Formula  Symmetry  Functional  Remark  Highest-frequency Γ mode without LO–TO splitting [cm-1]
Zn2Sc2S5  P-3m1  PET-OMat-S+D3(BJ) (machine-learned potential)  without LO-TO splitting  378
In2GaAlSe6  P-6m2  DFT (PBEsol)  without LO-TO splitting  352